Zr₂V₄Ge₃C₃ in C2/c by r2SCAN => Zr 4d contribution to N(EF) in states per eV per Zr atom 0.53, V 3d contribution to N(EF) in states per eV per V atom 1.27, Ge 4s contribution to N(EF) in states per eV per Ge atom 0.028, Ge 4p contribution to N(EF) in states per eV per Ge atom 0.21, C 2p contribution to N(EF) in states per eV per C atom 0.073
Mn₂ZnN in C2/m by r2SCAN => Mn 3d contribution to N(EF) in states per eV per Mn atom 0.24, Zn 3d contribution to N(EF) in states per eV per Zn atom 0.005, N 2p contribution to N(EF) in states per eV per N atom 0.073
AgHg₆F₁₂ in R3̄ by r2SCAN => Ag 4d contribution to N(EF) in states per eV per Ag atom 0.013, Hg 5d contribution to N(EF) in states per eV per Hg atom 0.001, F 2p contribution to N(EF) in states per eV per F atom 0.025
Ni6PtB3 in P21/m by r2SCAN => Ni 3d contribution to N(EF) in states per eV per Ni atom 0.53, Pt 5d contribution to N(EF) in states per eV per Pt atom 0.46, B 2p contribution to N(EF) in states per eV per B atom 0.21